Formula, Case, Functional, Remark, C_Q(⁶⁷Zn) [MHz]
a-InGaZnO₄ model prepared by cooling at 270 K/ps, "Zn atom (bonded to 4 O; to 5 O without the defect; 3.28 Å from the defect) at an O vacancy holding two H (charge +2; as one H on metal and a hydroxyl; the missing O was bonded to 1 In, 1 Ga and 2 Zn; nearest metals Ga at 1.8 Å, Zn at 2.1 Å, In at 2.3 Å, Zn at 2.5 Å and Zn at 3.3 Å)", LAK on r2SCAN geometries, such values missed their lab check; a learned potential made the glass, 21.7